Simulation summary

We ran r2SCAN ΔSCF on r2SCAN+rVV10 geometries on a C atom (bonded to O and 2 C, and to Ti of the surface) of intact adsorbed hexafluoroacetylacetone (enol) on TiN(111) slab capped by a complete layer of NH in place of the next N plane (coverage 1.08 × 10¹⁴ cm⁻²) (remark: its lab check passed, but had no case like this; an idealized termination; a bond of the surface opens) and found that its core-level C 1s binding energy (from the Fermi level, calibrated to one measured line) is 285.67 eV. We ran LAK on r2SCAN geometries on an O atom (bonded to 1 In and 3 Zn; 2.96 Å from the defect) at an O vacancy holding one H (charge +1; as H on metal; the missing O was bonded to 1 In and 2 Zn; nearest metals Zn at 1.9 Å, Zn at 2.0 Å, In at 2.3 Å, Zn at 2.8 Å and Zn at 3.1 Å) in amorphous In-Ga-Zn oxide (In:Ga:Zn = 5:1:6) (remark: such values missed their lab check; a learned potential made the glass; includes a lasting rearrangement of the glass) and found that its quadrupole coupling C_Q of ¹⁷O is -1.83 MHz.